DFT results

a-InZnO (In:Zn = 1:3), Zn atom (bonded to 4 O; 3.38 Å from the defect) at an O vacancy with one H 3.2 Å away (charge -1; as H on metal; the missing O was bonded to 4 Zn; the metals nearest to the vacant site are Zn at 1.5 Å, Zn at 1.6 Å, Zn at 2.0 Å, Zn at 2.7 Å and Zn at 3.2 Å); HSE06 on r2SCAN geometries (remark: such values missed their lab check; a learned potential made the glass; it may ionize in a larger cell; metals trap two of the electrons, and in HSE06 such forms are almost never as stable as charge +1); C_Q (e²qQ/h) of ⁶⁷Zn: -12.4 MHz
clean AlN(10-10), etch step CF3I(g) → CF2 (on 1 Al) + F (on 1 Al) + I (on 1 Al), where the CF2 is held only through its F, with no bond from its C to the surface (CF3I breaking its C-I bond), in-plane cell area of 0.93 nm²; HSE06-D3(BJ)//r2SCAN+rVV10 (remark: not checked against measurements; a far lower form of the product probably exists); ΔE (separated reactants → product): -0.87 eV
iridium interstitial in amorphous ZrO2, defect charge 0, ensemble average over cells; DFT (r2SCAN) (remark: a learned potential made the glass); Bader charge of Ir at the migration saddle point: 0.09 e; net spin moment at the migration saddle point: 1 μ_B; nearest-neighbour distance of Ir at the migration saddle point: 1.98 Å; strain energy of the glass at the transition state of migration: 2.23 eV
zinc-blende GaSb (F-43m), vacancy of Ga next to interstitial H, charge -2, C3v symmetry, local vibrational mode: the 2nd highest of 2, a bend or wag of H across its bond to Sb, 2-fold degenerate; DFT (r2SCAN) (remark: less sure, as it changed much with one k-point); harmonic vibrational frequency: 388 cm^-1; harmonic LVM frequency ω after D-for-H substitution at the defect: 284 cm^-1